[r2SCAN] Sn4S7O [No. 1] (remark: doubtful: it includes the strain energy of another functional's geometry): ΔH_mix relative to SnO2 (Pbcn) and SnS2 (Pbcn) = 77.12 meV per atom